Calculations on Mn on a lattice site in c-silicon (μ_tot(q = 0) = 3 μB, μ_tot(q = -1) = 4 μB) with HSE (remark: may be a broken-symmetry spin state; such values missed their lab check) yield an emission linewidth at 0 K for electron capture by the 0 charge state of 0.10 eV and an emission bandwidth at 0 K for hole capture by a center of charge -1 of 0.10 eV. With HISS, we obtain for an interstitial B atom in baddeleyite-type hafnia (total spin moment of 1 μB in the +2 charge state and 0 μB in the +1 charge state, with a metastable structure in the +2 charge state) (remark: one charge is never the lowest (negative U); the host also self-traps holes; such values missed their lab check) an emission bandwidth at 0 K for hole capture by a center of charge +1 of 0.62 eV.